Computed values

1. 4H-SiC in P63mc, O on C's site next to Ti on Si's site, 4H polytype, charge +1, spin 1/2, on the hexagonal site of C and the quasi-cubic site of Si, about Cs symmetry, nucleus: Si with 3 C at 1.83 to 1.86 Å and 1 O at 1.92 Å, 3.04 Å from the atom with the most spin: r2SCAN on HSE06 geometries N↑ − N↓ in the atom's Voronoi cell 0.009 electrons
2. [WO3(C2H4NO2)(OH)]²⁻(aq) + C2H5NO2(aq) ⇌ [WO3(C2H4NO2)2]²⁻(aq) + H2O, ligand, in any protonation state: glycinate: ωB97M-V/C-PCM//B3LYP-D4 with no outer waters (remark: not checked against measurements, and ωB97M-V/SMD's mean absolute error on binding constants is 9.3 log units) common logarithm of the reaction equilibrium constant at 25 °C 6.5
3. InGaZnO4 (amorphous), reaction Ga-O + NH3 → Ga-NH2 + H-O of one molecule with one Ga-O bond, once reacted, for a typical 1.84 Å bond whose attacked Ga has 4 O neighbours and whose leaving O has 2 Ga and 1 Zn neighbours at 115° and 122° to the bond: r2SCAN+rVV10 (remark: a learned potential made the glass; other bonds change too; the attacked bond doesn't fully break) separation between the Ga under attack and the departing O 2.01 Å, Ga–N distance (attacked atom to the molecule's N) 2.06 Å, separation of the migrating hydrogen from the molecule-derived nitrogen 2.50 Å, distance between the leaving-group oxygen and the transferring hydrogen 1.01 Å
4. gaseous NbF5(OH2), name: aquapentafluoroniobium: G0W0@ωB97X-D3(BJ)//ωB97X-D3(BJ) (remark: not checked against measurements) binding energy of occupied level 1, counted from the highest, with levels of like energy grouped 14.2 eV, binding energy of occupied level 2, counted from the highest, with levels of like energy grouped 14.6 eV, binding energy of occupied level 3, counted from the highest, with levels of like energy grouped 14.9 eV, binding energy of occupied level 4, counted from the highest, with levels of like energy grouped 15.3 eV, binding energy of occupied level 5, counted from the highest, with levels of like energy grouped 15.7 eV, binding energy of occupied level 6, counted from the highest, with levels of like energy grouped 16.3 eV
5. amorphous In-Ga-O with In:Ga = 1:2, Ga atom (bonded to 5 O at 1.83 to 2.04 Å), defect-free, melt-quenched sample 3: r2SCAN with semicore states (remark: such values missed their lab check; a learned potential made the glass) ⁷¹Ga quadrupolar coupling constant C_Q -20.7 MHz
6. o-Hf0.5Zr0.5O2 (Pca2₁, polar), (101) film, +2% biaxial strain, Hf16Zr16O64 SQS cell, homogeneous polarization switching with polar and spacer layers interchanged: r2SCAN (remark: the same calculation in r2SCAN+rVV10 missed its lab check; another path to the same state is lower; real films switch at far lower fields) intrinsic coercive field from max. dE/dP along the path, forward switching 13.4 MV/cm, intrinsic switching field from the maximum slope of the energy path, backward 12.7 MV/cm
7. α-cristobalite SiO2(101) with 4.9 single silanols per nm², band of the O-H stretch of weakly hydrogen-bonded OH bonded to Si (the lower in wavenumber of 2 such; one mode per cell) at the reacting site before the step O-HfCl3* + glycol → O-HfCl2(OCH2CH2OH)* + HCl (earlier: HfCl4 binds at O-H and loses Cl as HCl), 1.6 nm² cell: r2SCAN+rVV10 (remark: not checked against measurements) surface-normal component of the infrared intensity per cell 14 km/mol
8. unpassivated, adsorbate-free Ge(001) surface, 2×1, reaction Bi (second layer) + Ge (top layer) → Bi (top layer) + Ge (second layer) (direct exchange between the top two layers; the two bonded atoms swap places directly, with no adatom or vacancy to help), 2.56 nm² slab cell: r2SCAN+rVV10 (remark: its electronic state is in doubt) ΔE_ZPE of activation -0.02 eV
9. the aqueous oxidation of the Si-H bond of SiH(GeH3)(OH)-H (a cluster model of SiGe) by HO2⁻, 3 further explicit waters, etchant at 1 mol/L, multistep oxidation: DLPNO-CCSD(T)/CBS//B3LYP-D4 plus ωB97M-V/SMD solvation (remark: this method missed its lab check) reactant-complex free energy at 25 °C, referenced to the free reactants -13.0 kJ/mol, Gibbs energy of activation Δ‡G for TS1 measured from the isolated reactants (formation of the Si-O bond, 25 °C) 24.1 kJ/mol, ΔGIM relative to the sum of the isolated reactants (adduct intermediate, T = 25 °C) -5.8 kJ/mol, Gibbs free energy of TS2 (H–O formation, Si–H and O–O cleavage, H transfer) relative to the separated reactants at 25 °C 37.7 kJ/mol, relative free energy of the product complex (PC) at 25 °C, with the sum of the isolated reactants set to zero -456.4 kJ/mol
10. alpha-Al2O3 in R-3c, Cl on O's site next to N on O's site, in its lowest form at each charge: DD-r2SCAN (remark: the supercell may bias an open shell's anisotropy; not checked against measurements) rate of change of the formation energy with equibiaxial tensile strain in (001), charge +1, Fermi level at the top of the valence band -282 meV/%, strain derivative of the defect formation energy for uniaxial stress along [100] (tensile strain positive), charge state +1, EF at the VBM, minimum over defect orientations -109 meV/%, formation energy change per unit tensile strain under [100] uniaxial stress, highest value over orientations, q = +1, EF at the valence band maximum -82 meV/%
11. (110) face of GaAs with no preadsorbed species, etch step *GaF2 + HF(g) → *GaF2-F + H (on 1 As), where F is shared with Ga (HF splitting its H-F bond; once the site has reacted with 2 HF), periodic slab with a lateral area of 1.35 nm²: RPBE//r2SCAN+rVV10 (remark: not checked against measurements) adsorption energy of the pre-reaction complex (negative if exothermic) -0.32 eV, reaction energy ΔEr (product relative to isolated reactants) -0.33 eV
12. trigonal Al3Pt2 in P-3m1, No. 164, free-standing 3.11 nm thick (0001) film, slab of 30 atomic layers cleaved to leave Al 0.97 Å above the underlying Pt plane on each face: r2SCAN (remark: this method missed its lab check on elements' work functions) work function Φ 4.32 eV
13. amorphous 3:1:2 indium-gallium-zinc oxide, O vacancy holding one H (charge 0; as H on metal; the missing O was bonded to 2 In and 1 Ga; nearest metals Ga at 1.8 Å, In at 2.4 Å, In at 2.5 Å, Ga at 3.1 Å and Zn at 3.2 Å): HSE06 (remark: not checked against measurements; a learned potential made the glass; it may ionize in a larger cell) energy relative to the average of the two neighboring charge states (positive if this form is never stable) 1.19 eV
14. clean rutile TiO2(110) surface, recoil ejection of O from the surface, kick 50° from the outward normal at a random open azimuth to the outermost O, which has 2 O-Ti bonds to the surface, 1.15 nm² cell at 0 K: r2SCAN (remark: not checked against measurements) energy cost of removing a neutral oxygen atom with all atomic positions fixed 8.17 eV
15. dissociation of adsorbed Si3H8 into adsorbed SiH3SiH2SiH2 and adsorbed H on Ni-terminated δ-Ni2Si(100), axes ordered b < a < c, at a CH2CHCH2 precoverage of 2.9 nm⁻², simulation cell of 1.05 nm² in the surface plane: rev-vdW-DF2 (remark: this method missed its lab check on clean surfaces' barriers; the layer rearranges into a higher form than its reference, and a lower one may exist; an adsorbate has partly split) reverse reaction barrier with respect to separately adsorbed products 0.49 eV
16. polar Pca2₁ Hf0.5Zr0.5O2 containing Sc on 12.5% of cation sites together with compensating O-site vacancies on 3.12% of O sites, uniform switching through the tetragonal structure, (001) film, ε_biax = +2%, one quasirandom Hf14Zr14Sc4O62 cell: r2SCAN (remark: the same calculation in r2SCAN+rVV10 missed its lab check; the tetragonal structure is distorted; real films switch at far lower fields) intrinsic coercive field from max. dE/dP along the path, forward switching 6.6 MV/cm, intrinsic switching field from the maximum slope of the energy path, backward 10.4 MV/cm
17. wurtzite ZnO in P63mc, Cr on Zn's site, in its lowest form at each charge: r2SCAN (remark: not checked against measurements) relaxation volume in charge state +1 with the Fermi level at the valence band maximum 2.3 Å^3, relaxation volume in charge state +1 with the Fermi level at the conduction band minimum 4.0 Å^3, rate of change of the formation energy with equibiaxial tensile strain in (001), charge +1, Fermi level at the top of the valence band -74 meV/%, strain derivative of the defect formation energy for uniaxial stress along [100] (tensile strain positive), charge state +1, EF at the VBM, minimum over defect orientations -47 meV/%, formation energy change per unit tensile strain under [100] uniaxial stress, highest value over orientations, q = +1, EF at the valence band maximum -6 meV/%
18. silicon as an impurity at the Σ = 11 (332) symmetrical tilt boundary about [1-10] in b.c.c. tungsten, W-site substitution, solute areal density 4.25 nm⁻²: LAK + Landauer transport (remark: the same calculation in r2SCAN missed its lab check on pure metals' clean boundaries; may not be converged) increase in resistance-area product over the clean boundary -0.78 fΩ m², RA product 1.45 fΩ m², ⟨R⟩, average electron reflection probability 51.5 %, G/A (Landauer) 0.3555 ×10¹⁵ S/m²
19. cubic Y2O3 in Ia-3, Al on Y's site, on the Y site with 6 O neighbours at a mean 2.28 Å, net spin 0 μB at charge 0 and 1 μB at charge -1: HSE06 (remark: such barriers missed their lab check, and real ones can be far lower) classical thermal barrier for electron capture from the 1D configuration-coordinate model, starting charge state 0 0.14 eV
20. reaction Hacac* → acac* + H* on Al-terminated Ni2Al3(10-11), Hacac: acetylacetone (enol), acac: acetylacetonate: r2SCAN+rVV10//rev-vdW-DF2 (remark: the same calculation in rev-vdW-DF2 missed its lab check) Ea from the adsorbed reactant 1.21 eV, apparent activation energy relative to the gas-phase reactant -1.88 eV
21. cubic ZnS (F-43m) containing 1.6×10²¹ cm⁻³ substitutional In on Zn sites (6.25% site fraction), periodic dopants in charge state q = 0, undoped lattice parameters from r2SCAN, w/o SOC: TASK on r2SCAN geometries (remark: not checked against measurements) folding-corrected conduction band slope dE/dk relative to the undoped band's, at the energy one electron per dopant would fill up to 0.97, spectral weight of the unfolded conduction band at the level corresponding to one electron per dopant 74 %, In-projected weight of the conduction band at the EF expected for one electron per dopant 1.4 %, fraction of the conduction band on the replaced host atom prior to doping, at the filling level for one electron per dopant 3.0 %
22. β-gallium oxide in C2/m, No. 12, Zn–Ge defect pair (ZnGa–GeGa), lowest formation energy configuration for each q: DD-r2SCAN (remark: the pair may not be bound; the supercell may bias an open shell's anisotropy; not checked against measurements) P_min (q = +2, EF at VBM), lowest principal value of the elastic dipole tensor Pij (P > 0 for expansion) 4.0 eV, P2 (principal elastic dipole components ordered P1 ≤ P2 ≤ P3, positive = expansive), q = +2, EF = E_VBM 6.0 eV, P1 in the +2 charge state for EF = Ev (elastic dipole principal values ordered P1 ≥ P2 ≥ P3, positive for dilatation of the crystal) 6.7 eV
23. amorphous 5:1:3 indium-gallium-zinc oxide, In atom (bonded to 5 O and 1 H; to 6 O without the defect; 2.04 Å from the defect) at an O vacancy holding one H (charge +1; as H on metal; the missing O was bonded to 4 In; nearest metals In at 2.0 Å, In at 2.0 Å, In at 2.3 Å, In at 3.6 Å and In at 3.6 Å): r2SCAN (remark: not checked against measurements; a learned potential made the glass; without the cell's charged background, about 0.2 eV higher per unit of positive charge; with the core hole its sign may differ) initial-state ΔBE(In 1s) vs. the In mean in the defect-free film 0.18 eV, initial-state In 1s core-level binding energy shift relative to the same atom in the defect-free structure 0.63 eV
24. freestanding Hf0.5Zr0.5O2 membrane with (101) faces and 8 cation layers, derived from the centrosymmetric Pbcn polymorph, hkl relative to a 4.9 Å × 5.7 Å × 5.2 Å cell, alternating Hf and Zr cation planes, each surface covered with 3 H2O per 41 Å² cell: LDA on r2SCAN+rVV10 geometries (remark: not checked against measurements) E − E_ref (ref.: bulk monoclinic P21/c with isolated H2O at 0 K) 74.0 meV per cation, polymorph energy of the bulk from which the slab was cut, measured from the monoclinic (P21/c) bulk 194.4 meV per cation